First-principles data

When a (10-10)-oriented hexagonal GaP surface is calculated with r2SCAN, the ionization potential (IP) is 5.42 eV. In the lab, GaP (F-43m) shows an ionisation energy of 6 eV (approximate).
We ran r2SCAN on Fe2Ni8Ge (space group C2/m) and found that its volume is 11.0 A^3/atom.
When dilute-limit Ag incorporation in MgZr2N (space group R-3m) is calculated with r2SCAN, the enthalpy of solution of Ag is 0.05 eV, the Ag solution enthalpy at saturation is 0.60 eV and the lattice volume change per dissolved silver atom is -5.2 Å³.
When BaCoTeO6 (space group P312) is calculated with r²SCAN+U, the theoretical density is 5.38 g/cc and the energy relative to competing phases is 3 meV/atom.